Simulation summary

Task: estimate the r2SCAN+rVV10 result for CuZnTeI in R3m.
Answer: theoretical band-gap energy 1.69 eV